## monoclinic ZrO2 (P21/c), N on O's site next to interstitial H, in its lowest form at each charge
r2SCAN results
remark: the pair may not be bound; its two charges lie on unlike sites or axes; not checked against measurements
trap level E_t − E_v (0/2-): 3.71 eV
pressure coefficient of the (0/-2) charge transition level with respect to the valence band edge: 23 meV/GPa
pressure coefficient of the energy separation from the (0/-2) level up to the CBM: -22 meV/GPa

## gaseous ZnEtCl, name: chloro(ethyl)zinc
ωB97X-D3(BJ) results
Hirshfeld atomic charge of Zn: 0.51 e
q_Hirshfeld(Et): -0.19 e
Hirshfeld atomic charge of Cl: -0.33 e

## gas-phase reaction SnH3(NHMe) → SnH4 + HN=CH2
ωB97M-V//PBE0-D3(BJ) results
remark: not checked against measurements
reaction enthalpy ΔH_r at T = 298 K: 90.5 kJ/mol
ΔG_rxn at 298 K and 1 bar: 53 kJ/mol
ΔG_rxn at 500 K and 1 bar: 27 kJ/mol
ΔG_rxn at 700 K and 1 bar: 2 kJ/mol

## elemental silicon-I, Y(Si), ground-state configuration in each charge state
r2SCAN results
V_rel (q = 0): 11.4 Å^3
(dE_f/dε_∥)_min over orientations, (001) biaxial strain, tension positive, q = 0: -128 meV/%
(dE_f/dε_∥)_max over orientations, (001) biaxial strain, tension positive, q = 0: -66 meV/%
strain derivative of the defect formation energy for uniaxial stress along [110] (tensile strain positive), charge state 0, minimum over defect orientations: -85 meV/%
highest slope of formation energy vs. tensile strain among defect orientations, uniaxial stress along [110], charge 0: -25 meV/%